DFT results

crystal & symmetry & case & functional & remark & result \\
\hline
C1 Pb1 Ta3 & Cmcm & - & HISS & - & theoretical energy gap 0.00 eV \\
Al4 Cd1 Sb4 Se1 & R3m & - & r2SCAN & - & heat of formation -0.37 eV atom⁻¹ \\
B4 Cr1 V1 & Pmma & - & PBEsol+DMFT & - & largest screened d-shell local moment in the paramagnetic phase 1.085 Bohr magnetons; maximum instantaneous local moment of a d shell 2.148 Bohr magnetons; quasiparticle mass renormalization 2.323 \\
Hg1 S4 Sn2 Zn1 & Cm & - & r²SCAN0 & - & theoretical energy gap 1.84 eV \\
Fe4IrCoSi2 & P-4m2 & - & TM & - & DOS within ~0.2 eV of E$_{F}$ 0.332 states/eV per atom; spin polarization around the Fermi energy 50.55 %; highest spin moment of any atom 2.744 Bohr magnetons \\
Li3NbSeTe3 & R3m & - & PBEsol & - & θ$_{D}$ from elastic constants 106.2 K \\
FeRhAg & P4/nmm & - & LDA & not the ground state; doubtful: it includes the strain energy of another functional's geometry & heat of formation 0.18 eV atom⁻¹ \\
Al3 Se2 Te2 & C2/m & +0.75% (100) biaxial strain & r2SCAN & - & volume 23.9 Å3/atom \\
F7 Ga1 Rb1 Sc1 & Immm & - & GW (G₀W₀@r²SCAN) & - & E$_{onset}$ (α = 10 μm⁻¹) 10.44 eV; reflectivity R(λ = 589 nm) 3.206 %; n(589 nm) 1.436; extinction coefficient k at 589 nm 0.000; n(193 nm) 1.501; extinction coefficient k at 193 nm 0.000 \\
MgZrTe2 & P63/mmc & at 0.5 GPa & PBEsol & - & volume 24.3 Å3/atom \\
Ga1 Ti2 Zn1 & P4/mmm & +3.6% (001) biaxial strain & WC & - & DOS within ~0.2 eV of E$_{F}$ 0.873 states/eV per atom; mean carrier speed at the Fermi energy 2.384 10⁵ m/s \\
Fe2NiB & I-4 & +3% uniaxial strain along [100] & PBEsol & - & DOS within ~0.4 eV of E$_{F}$ 0.922 states/eV per atom; spin polarization around the Fermi energy -17.96 %; highest spin moment of any atom 1.895 Bohr magnetons; strain energy E$_{s}$ 2.430 meV per atom; uniaxial stress (tension positive) 3.173 GPa \\